Calculated properties

Crystal & Space group & Functional & Result \\
\hline
V$_{13}$Mo$_{3}$ & Amm2 & r2SCAN meta-GGA & mean Bader charge (V) 0.20 e; mean Bader charge (Mo) -0.85 e \\
BaNiCuGa & R3m & r2SCAN meta-GGA & mean Bader charge (Ba) 1.16 e; mean Bader charge (Ni) -0.56 e; mean Bader charge (Cu) -0.41 e; mean Bader charge (Ga) -0.19 e \\
C$_{14}$H$_{16}$Cl$_{2}$N$_{4}$O$_{4}$ & C2/c & r²SCAN+rVV10 & mean Bader charge (C) 0.59 e; mean Bader charge (H) 0.22 e; mean Bader charge (O) -1.20 e; mean Bader charge (N) -1.36 e; mean Bader charge (Cl) -0.76 e \\
Y$_{3}$RuRh$_{2}$ & P4/mmm & r2SCAN meta-GGA & mean Bader charge (Y) 1.57 e; mean Bader charge (Ru) -1.62 e; mean Bader charge (Rh) -1.55 e \\